{"compound": "Rb2Zn2OSe2", "space_group": "C2/m", "system": "+2% uniaxial strain along [100], other dimensions held", "method": "hybrid DFT (HSE06)", "theoretical band-gap energy [eV]": 2.90}
{"compound": "NiSn4", "space_group": "I4/mmm", "system": "+2.4% biaxial strain in the (001) plane", "method": "DFT (r2SCAN)", "average volume per atom [Å³ per atom]": 24.6}